Calculated properties

Mg2SiO4 (P-3m1), -1.5% biaxial strain in the (10-10) plane
functional: DFT-PBEsol
lowest zone-center optical phonon frequency (negative if imaginary): 146.3 1/cm

intermetallic Fe3Co2Pt (P4/mmm, #123)
functional: DFT-PBE
a: 2.764 angstrom
lattice parameter c: 9.678 angstrom
ρ_calc: 10.79 g cm⁻³
mean NN distance: 2.494 angstrom

intermetallic AuCu4Al5 (Cm, #8)
functional: rev-vdW-DF2
average DOS within approximately ±0.2 eV of the Fermi level: 0.222 states/eV per atom

Mo, under an applied pressure of 4 GPa
functional: DFT-PBEsol
average DOS within approximately ±0.2 eV of the Fermi level: 0.610 states/eV per atom
mean carrier speed at the Fermi energy: 8.169 10⁵ m/s
melting temperature Tm: 2906 K
measured: Mo (Im-3m) at ambient pressure: melting point 2610 °C, or 2883 K (>99% pure)